Task: estimate the r2SCAN meta-GGA result for Ag2Nb2SeS5 (space group Cm) (at 3 GPa).
Answer: volume 19 A^3/atom